First-principles data

r2SCAN+rVV10//rev-vdW-DF2 gives CH$_3$OH* dissociation to CH$_3$O* and H* on the Ru(0001) surface at a Cp precoverage of 1.3 nm⁻² (1.59 nm² cell) (remark: not checked against measurements) a reaction energy E$_{rxn}$, non-interacting separate adsorbates of -0.75 eV. CCSD(T)//ωB97X-D3(BJ) gives the gas-phase dissociative electron attachment e⁻ + AlMe(acac) → Al(acac)⁻ + CH3 (acac: acetylacetonato) (remark: not checked against measurements) a thermochemical threshold at 0 K of 1.16 eV.